Simulation summary

Compound  Symmetry  Method  Remark  DFT-RPBE adsorption energy of atomic hydrogen minus that of CO [eV]
TbPd2Ge  #62  RPBE  +0.81 eV on another face  0.54
Zr3Cu2Zn  #227  RPBE  +2.24 eV on another face  2.84